Calculated properties

DFT-r2SCAN run on RaMn₂OsO₆ (P1, No. 1) finished: formation enthalpy = -1.93 eV atom⁻¹
DFT-r2SCAN run on K₂ZrSiO₅ (Cmcm, No. 63) finished: formation enthalpy = -2.99 eV atom⁻¹
DFT-HSE06 run on ScAlN2 (P3m1) finished: formation enthalpy = -1.57 eV atom⁻¹
DFT-r2SCAN run on tavorite-type LiCo(SO₄)F finished: formation enthalpy = -1.84 eV atom⁻¹